Calculated properties

r2SCAN on r2SCAN+rVV10 geometries run on bare, unpassivated (100) TiN, surface Ti atom (bonded to 5 N, and to Cl of the adsorbate; 0.1 Å above the adsorbate-free surface's top heavy atom) beside the adsorbed product of the step BCl3 → BCl2* + Cl*, adsorbed at a surface density of 0.86 × 10¹⁴ per cm² (remark: the product may have lower forms) finished: Bader charge of Ti (ground state) = 1.93 e, Bader charge of Ti (with the core hole, counting its charge) = 1.55 e
r2SCAN on r2SCAN+rVV10 geometries run on (001)-oriented anatase TiO₂ after surface hydroxylation (4.7 × 10¹⁴ terminal OH groups/cm²), surface Ti atom (bonded to 6 O; 1.5 Å below the adsorbate-free surface's top heavy atom) beside reacted NF3 (split into NO (with O from the slab, with no bond to the surface) and 3 × F (on Ti)), adsorbed at a surface density of 0.78 × 10¹⁴ per cm² (remark: the real surface's full reconstruction is left out; other products may be lower) finished: Bader charge of Ti (ground state) = 2.35 e, Bader charge of Ti (with the core hole, counting its charge) = 2.15 e
r²SCAN run on AuAl2 [Fm-3m], Ti on Al's site finished: Bader charge of Ti = 1.51 e, magnetic moment of Ti = 0 μB, relaxation volume = 2.8 Å³, shortest Ti-Au distance = 2.61 Å, shortest Ti-Al distance = 3.02 Å
r2SCAN on r2SCAN+rVV10 geometries run on bare, unpassivated (001) surface of the C54 polymorph of TiSi₂, surface Ti atom (bonded to 8 Si, and to Cl and W of the adsorbate; level with the adsorbate-free surface's top heavy atom; one of 2 alike) beside reacted WCl6 (split into Cl3W (on Si and Ti) and 3 × Cl (on Ti)), adsorbed at a surface density of 0.64 × 10¹⁴ per cm² (remark: the thin slab distorts; the surface is metastable, as it has a lower form; other products may be lower) finished: Bader charge of Ti (ground state) = 1.35 e, Bader charge of Ti (with the core hole, counting its charge) = 0.94 e, range of the initial-state Ti 2p3/2 shifts over the like atoms (highest less lowest) = 0.07 eV
r²SCAN run on baddeleyite-type HfO₂, Ti_Hf–C_O complex, charge -2, on the O site with 4 Hf at 2.14 to 2.25 Å, atom: Ti with 1 C at 1.91 Å and 6 O at 2.00 to 2.44 Å, part of the defect finished: Bader charge of Ti (ground state) = 2.09 e
r²SCAN run on titanium interstitial in amorphous Al₂O₃, q = +3, average of the lowest-energy sites of the cells (remark: a learned potential made the glass) finished: Bader charge of Ti = 2.01 e, net spin moment = 1 μB
r²SCAN run on an extra Ti atom in amorphous LaAlO3, charge +1, mean over cells (remark: a learned potential made the glass; charge or spin leaves the guest in some cells) finished: Bader charge of Ti (at the start of migration) = 1.27 e, net spin moment (at the start of migration) = 2 μB, distance from Ti to its nearest atom (at the start of migration) = 1.97 Å, strain energy of the glass (at the start of migration) = 3.24 eV
r²SCAN run on Ti substituting for Ru in amorphous Ru₇₂B₂₈, mean across local environments, one per site (remark: a learned potential made the glass) finished: Bader charge of Ti = 1.48 e, Bader volume of Ti = 8.6 Å³, magnetic moment of Ti = 0 μB, distance from Ti to its nearest atom = 2.33 Å
r²SCAN run on Ni3Si [Pm-3m], Ti on Ni's site finished: Bader charge of Ti = 1.41 e, magnetic moment of Ti = 0 μB, relaxation volume = 6.6 Å³, shortest Ti-Ni distance = 2.45 Å, shortest Ti-Si distance = 2.61 Å
r²SCAN run on Ti₃AlC(001)/m-HfO₂(001)/Ti₃AlC(001) stack, Ti atom (bonded to 3 O at 2.17 to 2.39 Å, 2 Al at 2.59 to 3.01 Å and 1 Ti at 3.33 Å; 3.2 Å from the defect's centre; 1.0 Å outside the electrode's outer plane) at F on C's site (2.1 Å into the electrode from the electrode's outer plane) in a stack (remark: one small model of the interface; includes a wider rearrangement of the stack; the stack's own moments are left out) finished: Bader charge of Ti (ground state) = 1.14 e
r²SCAN run on additional Ti atom in organosilicate glass (SiCOH) with a 25% fraction of CH₂ bridging groups, q = 0 e, averaged over the simulation cells (remark: the glass is a bond-switching model; charge or spin leaves the guest in some cells) finished: Bader charge of Ti (at the transition state of migration) = 1.51 e, net spin moment (at the transition state of migration) = 2 μB, distance from Ti to its nearest atom (at the transition state of migration) = 1.78 Å, strain energy of the glass (at the transition state of migration) = 7.01 eV
r²SCAN run on Ti substituting for Ir in amorphous Ir₄₅Ta₅₅, mean across local environments, one per site (remark: a learned potential made the glass) finished: Bader charge of Ti = 1.30 e, Bader volume of Ti = 9.7 Å³, magnetic moment of Ti = 0 μB, distance from Ti to its nearest atom = 2.52 Å
r2SCAN on r2SCAN+rVV10 geometries run on bare Ti(0001), surface Ti atom (bonded to 12 Ti, and to W of the adsorbate; 0.6 Å below the adsorbate-free surface's top heavy atom) beside the adsorbed product of the step WCl5 → WCl4* + Cl*, coverage 0.84 per nm² (remark: the product may have lower forms) finished: Bader charge of Ti (ground state) = 0.22 e, Bader charge of Ti (with the core hole, counting its charge) = -0.50 e
r2SCAN on r2SCAN+rVV10 geometries run on fluorine-passivated Si(100)-2×1 surface with a single F on every dimer atom, Ti atom (in C6H18N3Ti; bonded to 3 N, and to F of the surface) of reacted Ti(NMe2)4 (split into C6H18FN3Ti (with F from the slab, with no bond to the surface) and C2H6N (on Si)), adsorbed at a surface density of 0.85 × 10¹⁴ per cm² (remark: other products may be lower) finished: Bader charge of Ti (ground state) = 2.06 e, Bader charge of Ti (with the core hole, counting its charge) = 1.80 e, adsorbate's gain of Bader electrons with the core hole (which overstates the charge transfer) = 0.18